Simulation summary

With r2SCAN, we obtain for cubic SnPdIrSc in F-43m a nearest neighbours (Ir–Sn) of 2.81 Å, a nearest neighbours (Sc–Ir) of 2.81 Å and a nearest neighbours (Sc–Pd) of 2.81 Å.

Calculations on BaPtH6 in R-3m with r2SCAN yield a distance to the next valence band of 0.00 eV.